DFT results

crystal & space group & system & functional & result \\
\hline
B3 AlP (1 1 0) & - & - & RPBE & RPBE adsorption energy of H 0.70 eV \\
Li8Sr8Mg2Ga8Al13SiN31 & P1 & - & HSE06 & theoretical band-gap energy 3.4 eV \\
Pb₂SrTeSe₂ (011̄2) & P3̄m1, trigonal & - & r2SCAN+rVV10 & ionisation energy 4.6 eV \\
Zr₃HgN₂ & P6₃/mmc, hexagonal & - & r2SCAN & E_form -1.4 eV atom⁻¹ \\
CuNi₂Ho₂ (0 0 1) & Immm, orthorhombic & without spin polarization & r2SCAN & electron work function 2.8 eV \\
Ru₂Mo₂Ti₃ (101̄4) & R3̄m, rhombohedral & - & r2SCAN & specific surface energy 2.9 J/m^2 \\
Sr2LaTe3 & I4/mmm & (110) surface & r2SCAN & specific surface energy 0.4 J/m^2 \\
Y₃Sb₅O₁₂ & I2₁3, cubic & - & HSE06 & theoretical band-gap energy 3.2 eV \\
V₂TiN₃ & Immm, orthorhombic & - & r2SCAN & ρ 5.78 g/cm³; energy above the lowest-energy combination of other phases 52 meV atom⁻¹; E_coh 6.23 eV atom⁻¹; N(EF) 0.33 per eV per atom \\
ordered Mg₀.₇₅Zn₀.₂₅O & Pm3̄m, cubic & - & r2SCAN+rVV10 & compression modulus 177 GPa \\
Zn₂CuNi & P4/mmm, tetragonal & - & r2SCAN & ρ 8.76 g/cm³; energy above the lowest-energy combination of other phases 10 meV atom⁻¹; E_coh 3.04 eV atom⁻¹; N(EF) 0.42 per eV per atom \\
ReRuSiO₈ & C222₁, orthorhombic & - & r2SCAN+rVV10 & largest local moment 1.29 Bohr magnetons; saturation magnetization 0.00 T; energy by which FM order is favored over the best competing order -132 meV per magnetic atom \\